clean (100) facet of TiN, ordered monolayer of the phosphonic acid C7H9O3P (R-PO(OH)2 → RPO3H* + ½ H2, R = benzyl), areal density 4.48 nm⁻², 2-molecule supercell by rev-vdW-DF2 (remark: this kind of calculation missed its lab check; such changes were mostly too negative) => change in work function on coating 0.59 eV